Simulation summary

HSE06 on r²SCAN geometries predicts that an O atom (bonded to 2 In and 1 Ga; 3.48 Å from the defect) at interstitial H (charge -1; as a hydroxyl; nearest metals Zn at 2.6 Å, Zn at 2.7 Å, In at 2.7 Å, In at 2.9 Å and Zn at 3.4 Å) in glassy InGaZnO₄ (remark: such values missed their lab check; a learned potential made the glass; it may ionize in a larger cell; metals trap two of the electrons, and in HSE06 such forms are almost never as stable as charge +1) has a C_Q (e²qQ/h) of ¹⁷O of 6.12 MHz.

r²SCAN-D4//ωB97X-D3(BJ) predicts that the gas-phase dissociative electron attachment e⁻ + Ru(PhEt)(C4H6) → Ru(PhEt)⁻ + 1,3-C4H6 (PhEt: ethylbenzene, ligand: butadiene) (remark: not checked against measurements) has a thermochemical onset at 0 K of 3.03 eV.

PBEsol predicts that tetragonal (P42/nmc) Hf₀.₅Zr₀.₅O₂ doped with 6.25 at.% Si (cation basis) (on a (111) polar-phase template at +1% epitaxial strain, in its own energetically favored orientation, one Hf₁₅Zr₁₅Si₂O₆₄ quasirandom configuration) (remark: the same calculation in r2SCAN+rVV10 missed its lab check; the monoclinic phase is strongly distorted; the tetragonal cell is distorted, and is tetragonal only on average) has an energy difference ΔE w.r.t. the monoclinic (m) film of -54.0 meV per formula unit.

rev-vdW-DF2//r²SCAN+rVV10 predicts that the reaction N-H* + SiPh(OMe)3 → N-SiPh(OMe)2* + MeOH (first ligand exchange) on β-Si3N4(0001) with 6.0 NH2 and 6.0 NH per nm² (1.50 nm² cell) (remark: r2SCAN+rVV10 missed its lab check on barriers; a higher saddle may lie on the way) has a forward reaction barrier from the adsorbed state of 1.08 eV, a ΔE‡ measured from the infinitely separated reactants of 0.41 eV, a reverse reaction barrier relative to the adsorbed product state of 0.93 eV and an overall activation energy, largest rise from any state to a later one, with desorption included of 1.08 eV.

ωB97M-V//PBE0-D3(BJ) gives the gas-phase reaction [InH2(OMe)]2 → 2 InH2(OMe) (remark: not checked against measurements) a heat of dissociation at 298 K of 207.8 kJ mol⁻¹, a free energy change ΔG for the reaction at 298 K, 1 bar of 153 kJ mol⁻¹, a free energy change ΔG for the reaction at 500 K, 1 bar of 114 kJ mol⁻¹ and a free energy change ΔG for the reaction at 700 K, 1 bar of 76 kJ mol⁻¹.

PBE0-D3(BJ)//ωB97X-D3(BJ) gives the gas-phase dissociative ionization e⁻ + SnMe2(tBu) → SnMe(tBu)⁺ + CH3 + 2 e⁻ (remark: not checked against measurements) a thermochemical onset at 0 K of 8.74 eV.

ωB97M-V//ωB97X-D3(BJ) predicts that the fragmentation pathway [GeCl₄]⁺ → GeCl₃ + [Cl]⁺ (gas phase) (remark: not checked against measurements) has a reaction energy for dissociation at 0 K of 5.42 eV.

r²SCAN gives Pd on Si's site in 4H-SiC in P63mc (on the 2b site with 4 C neighbours at a mean 1.89 Å) a Bader charge of the Pd atom in charge state +2 of 0.51 e, a Bader charge of the Pd atom in charge state +1 of 0.47 e, a Bader charge of the Pd atom in charge state 0 of 0.41 e, a Bader charge of the Pd atom in charge state -1 of 0.35 e and a Bader charge of the Pd atom in charge state -2 of 0.25 e.

r²SCAN-D4//PBE0-D3(BJ) predicts that the gas-phase reaction Rh(iPr-amd)(CO)2 + NH3 → Rh(NH2)(CO)2 + HiPr-amd (iPr-amd: N,N'-diisopropylacetamidinato) (remark: not checked against measurements) has an enthalpy of reaction at 298 K of 135.9 kJ mol⁻¹.

transition-state theory on r²SCAN+rVV10 predicts that the reaction Mo(cht)(CO)3 → Mo(cht)(CO)2* + CO* (Mo(cht)(CO)3 = tricarbonyl(cycloheptatriene)molybdenum) at a full inhibitor layer of aniline (bound by aniline → C6H6N* + ½ H2; 2.6 per nm²), less one molecule per cell, on bare Mo(110) (1.54 nm² cell, gas at 10 Pa) (remark: not checked against measurements; a spectator ligand has slipped on or left its metal; an unconfirmed saddle; with estimated vibrations) has a kB T² d ln k/dT for the reaction from the adsorbed state at 250 °C of 1.22 eV, a log10 of the frequency factor for reaction of the adsorbed molecule in s⁻¹ at 250 °C of 13.1, a log k (base 10, k in s⁻¹) for the surface reaction from the adsorbed state at 250 °C of 1.3, a log10(k_rev/s⁻¹) at 250 °C of 11.1 and a log10 of forward reaction events per site per second at 250 °C, disregarding the reverse reaction of 1.3.

DD-PBE0 on r²SCAN geometries predicts that interstitial Co in amorphous Si₃N₄ (charge q = +1, EF − E_VBM = Eg/2, mean of the per-cell minimum-energy sites) (remark: not checked against measurements; a learned potential made the glass; the guest binds to a flaw of the glass in some cells) has a solution energy relative to a free cobalt atom of -2.61 eV.

LAK gives interstitial carbon in a monoclinic ZrO₂(010) stack between TiN(001) electrodes, enriched by 5.5 O per nm² (distance to the outermost electrode plane 1.3 Å, interface 1, sheet density 9.2×10¹³ cm⁻²) (remark: one site in one model) a defect-induced gain in Bader electrons of the electrode of 1.68 and a QTAIM atomic charge of C of 2.11 e.

r²SCAN+rVV10 gives the reaction Si-Si + NH3 → Si-NH2 + H-Si of one molecule with one Si-Si bond in SiOₓ glass (x = 1.5, simulated as Si₄₄O₆₆) (one bond selected for low TS energy, r = 2.42 Å, CN(attacked Si) = 2 O + 2 Si, CN(leaving Si) = 2 O + 2 Si, angles to the bond at the leaving atom 101°, 105° and 125°) (remark: barely checked against measurements; the glass is a bond-switching model; probably about 0.2 eV too low, to judge by coupled cluster on molecules; the search may have missed a lower form) a TS energy (relative to the isolated molecule and bare glass) of 1.78 eV.

scalar-relativistic LDA predicts that an isolated pair of neutral Mn and Hf atoms (lowest electronic state found, relative to the separate atoms) (remark: not checked against measurements) has an interatomic potential at 0.3 Å of 9898.0 eV, an interatomic potential at 0.35 Å of 6570.1 eV, an interatomic potential at 0.4 Å of 4444.7 eV, an interatomic potential at 0.45 Å of 3077.6 eV, an interatomic potential at 0.5 Å of 2188.4 eV and an interatomic potential at 0.6 Å of 1173.0 eV.

rev-vdW-DF2 predicts that the band of the antisymmetric deformation of CH3 bonded to N (mixed with the antisymmetric deformation of CH3 bonded to C; scissor of CH2 bonded to C and N; 7 modes per cell) at the reacting site after the step O-H* + Hf(NEtMe)4 → O-Hf(NEtMe)3* + HNEtMe on (101) surface of α-cristobalite SiO₂ with 4.9 Q³ silanols/nm² (simulation cell of 1.6 nm²) (remark: such values missed their lab check in r2SCAN+rVV10; the product may have lower forms) has a harmonic vibrational frequency (intensity-weighted average) of 1438 1/cm.

HSE06 ΔSCF predicts that an N atom (bonded to 3 Ga at 1.84 to 1.85 Å; 0.9 Å into the GaN from the interface at the N face (000-1) of GaN) in a stack of polar-oriented GaN with Si₃N₄ overlayers (remark: atoms' shifts narrowly missed their lab check; one small model of the interface) has a N 1s chemical shift from the average binding energy in the bulk-like region of the GaN of -1.14 eV.

r²SCAN gives the (V(Hf)–Hᵢ) defect complex in monoclinic hafnium(IV) oxide in P2₁/c, No. 14 (charge -3, C1 symmetry, local vibrational mode: the highest of 2, mainly a stretch of O-H) (remark: rough, as the stretch pulls hard on its neighbours) an ω_harm of 3314 1/cm, an ω_harm (defect H → D) of 2417 1/cm and a harmonic frequency ω with an O atom 0.99 Å away from the defect's H labeled as ¹⁸O instead of ¹⁶O of 3302 1/cm.

PBE0-D3(BJ)//ωB97X-D3(BJ) predicts that the gas-phase dissociation BMe2Cl → BMe2 + Cl (remark: not checked against measurements) has a 0 K bond dissociation energy of 5.28 eV.

ωB97M-V//ωB97X-D3(BJ) gives the gas-phase electron-impact dissociative ionization W(OH)₄ + e⁻ → OH⁺ + W(OH)₃ + 2e⁻ (remark: not checked against measurements; a ground state's spin is unsure) a thermochemical onset at 0 K of 17.42 eV.

r²SCAN gives an O atom (bonded to 2 In and 1 Zn at 1.93 to 2.22 Å) in amorphous In-Ga-Zn oxide (In:Ga:Zn = 1:2:1) (defect-free, quenched sample 4) (remark: such values missed their lab check; a learned potential made the glass) a C_Q (e²qQ/h) of ¹⁷O of 2.76 MHz and an electric field gradient asymmetry parameter of 0.74.

CCSD(T)//ωB97X-D3(BJ) gives the gas-phase dissociation SiH3(NMe2) → SiH2(NMe2) + H (remark: not checked against measurements) a 0 K bond dissociation energy of 3.78 eV.

HSE06 gives an O vacancy with 2 Al in place of 2 Hf beside it near the interface of monoclinic HfO2(001) on amorphous SiO2 (z = 0.7 Å into m-HfO₂, with z = 0 at interface 1) (remark: one site in one model) a total spin magnetic moment (q = -1) of 1 μ_B and a largest Hirshfeld-projected spin on any one atom, an Al atom, charge state -1 of 0.33 μ_B.

ωB97M-V//ωB97X-D3(BJ) gives gaseous Mo(CH3O)(OH)Cl3 a spin multiplicity M of the ground electronic state of 2.

ωB97M-V//ωB97X-D3(BJ) gives the fragmentation pathway [HfCl₄(PH₃)]⁺ → HfCl₃(PH₃) + [Cl]⁺ (gas phase) (remark: not checked against measurements) a reaction energy for dissociation at 0 K of 8.35 eV.

HSE06 gives the (C(Si)–Hᵢ) defect complex in diamond cubic elemental silicon (total magnetization (μB): 1 for q = 0, 0 for q = -1) a transition level ε(0/-) measured from the VBM of 1.11 eV and a transition level ε(0/-) measured down from the CBM of 0.03 eV.

ωB97X-D3(BJ) gives gaseous Co(EtCp)2⁻ (triplet, anion of: bis(ethylcyclopentadienyl)cobalt) a zero-point vibrational energy of 7.561 eV.

r²SCAN on r²SCAN+rVV10 geometries gives a C atom (bonded to H, 2 C and Hf; C-C 1.41 to 1.42 Å, C-Hf 2.53 Å; one of 4 alike) of gaseous methoxo(methyl)bis(methylcyclopentadienyl)hafnium (Hf(MeCp)2Me(OMe)) (in the isolated-molecule limit) an initial-state Bader charge of C (no core hole) of -0.22 e, a QTAIM charge of C in the presence of the core hole, including the hole's charge of -1.29 e and a spread of the C 1s initial-state shifts across like atoms (highest minus lowest) of 0.14 eV.

r²SCAN on r²SCAN+rVV10 geometries predicts that a Mo atom (in F5Mo; bonded to 5 F, and to Si and Ni of the surface) of reacted MoF6 (split into F4Mo (on Ni and Si) and 2 × F (on Si)) on bare NiSi(010), in the setting Pnma, whose b is the shortest axis (coverage 0.89 per nm²) (remark: the thin slab distorts; the surface is metastable, as it has a lower form; other products may be lower) has an initial-state Bader charge of Mo (no core hole) of 1.93 e, a QTAIM charge of Mo in the presence of the core hole, including the hole's charge of 1.53 e and a change in adsorbate Bader electron population from the ground state to the core-hole state (overestimates electron transfer) of 1.28.

PBE0-D3(BJ)/SMD//B3LYP-D4 predicts that the aqueous cleavage of the Si-O bond of Si(OSiH3)2F-OSiH3 (a cluster model of SiO2) by water (helped by NH3) (3 further explicit waters, etchant at 1 mol/L, associative path) (remark: this method missed its lab check) has a Gibbs free energy of activation ΔG‡ at 25 °C for the greatest climb from the reactants or any previously reached minimum of 61.1 kJ mol⁻¹ and a log10 of the Eyring rate constant per bond (s⁻¹) at 25 °C and 1 M etchant of 2.1.

HSE06 on r²SCAN+rVV10 geometries gives Al-substituted polar orthorhombic ZrO₂ with Al on 12.5% of cation sites and 3.12% of the O sites vacant to compensate it (zero stress, one Zr₂₈Al₄O₆₂ SQS supercell, coherent switching, oxygen moving across the cation planes, Pbcm pathway) (remark: the polar phase is strongly distorted) a calculated band gap (at the transition state) of 5.04 eV.

r²SCAN-D4//ωB97X-D3(BJ) gives the O⁻ + SiF⁺ ion-pair channel of gas-phase SiOF under electron impact (remark: not checked against measurements) a thermochemical onset at 0 K of 11.97 eV.

r²SCAN+rVV10 predicts that a wurtzite GaN (112̄0) slab model (space group P63mc, 10 cation layers, no substrate) (in-plane lattice constants optimized, areas taken before relaxation, unpassivated) (remark: this method missed its lab check) has a Δd_1,2/d_bulk (cation layers counted from the surface, average of both surfaces) of -16.4 %, a Δd_2,3/d_bulk (cation layers counted from the surface, average of both surfaces) of 4.0 %, a Δd_3,4/d_bulk (cation layers counted from the surface, average of both surfaces) of -1.4 %, a Δd_4,5/d_bulk (cation layers counted from the surface, average of both surfaces) of 0.2 % and a Δd_5,6/d_bulk (cation layers counted from the surface, average of both surfaces) of -0.5 %.